Simulation summary

Formula & Symmetry & Theory & Remark & Magnetic moment [μ_B/atom] \\
\hline
Na2FeO4 & No. 227 & r2SCAN meta-GGA & - & 0.0 \\
Ca2Ni5O12 & P-1 & r2SCAN+U & - & 0.0 \\
Nd2O3 & Pmma & r2SCAN meta-GGA & 4f moments left out & 0.0 \\
ScCoC & P42/mmc & r2SCAN meta-GGA & - & 0.0 \\
Y3MgH4 & No. 123 & GGA-PBE & - & 0.0 \\
quadruple perovskite CaCu3Ru4O12 & - & r2SCAN meta-GGA & - & 0.2 \\
La3Sn5 & No. 63 & r2SCAN meta-GGA & - & 0.0 \\
cubic perovskite CsHgF3 & No. 221 & HSE06 hybrid DFT & - & 0.0 \\
Ta3VOs2Ge3 & Ima2 & r2SCAN meta-GGA & - & 0.0 \\
CuNi2(PO4)2 & No. 2 & r2SCAN+U & - & 0.0 \\
Fr2CuVS4 & No. 70 & r2SCAN+rVV10 & - & 0.0 \\
Li2Ti3O6 & No. 5 & r2SCAN meta-GGA & the magnetic order is undecided & 0.0 \\
Ti6WB2 & No. 65 & r2SCAN meta-GGA & - & 0.0 \\
TlBeF3 & No. 11 & r2SCAN+rVV10 & - & 0.0 \\
CsCr2F5 & C2/m & r2SCAN+U & - & 0.5 \\
Ca2FeZrO6 & No. 14 & r2SCAN+U & the magnetic order is undecided & 0.4 \\
NbCoPt2 & No. 139 & r2SCAN+rVV10 & the magnetic order is undecided & 0.0 \\
ScFe6Be6 & No. 71 & r2SCAN meta-GGA & the magnetic order is undecided & 0.8 \\
Cl2O & No. 141 & rev-vdW-DF2 & - & 0.0 \\
ZrRh2 & No. 227 & r2SCAN meta-GGA & - & 0.0 \\
Lu2ZnHfO6 & No. 33 & r2SCANh & - & 0.0 \\
Au4Br3Cl & Imm2 & r2SCAN+D4 & - & 0.0 \\
RbB3O5 & P212121 & r2SCAN+rVV10 & - & 0.0 \\
KCu4As2 & R-3m & r2SCAN+rVV10 & - & 0.0 \\
TaI4Br & No. 15 & r2SCAN+D4 & - & 0.0 \\
V2O3F & Amm2 & PBE+U & - & 0.5 \\
KCoO2 & No. 154 & r2SCAN+U & - & 0.0 \\
Ag6HgO8 & No. 225 & r2SCAN meta-GGA & - & 0.0 \\
Li5Mn3O8 & No. 12 & r2SCAN+U+rVV10 & the magnetic order is undecided & 0.6 \\
BaF2 & No. 11 & GGA-PBE & - & 0.0 \\
CdS2O7 & No. 15 & r2SCAN meta-GGA & - & 0.0 \\
Tl2MnSnSe4 & No. 121 & r2SCAN+rVV10 & - & 0.0 \\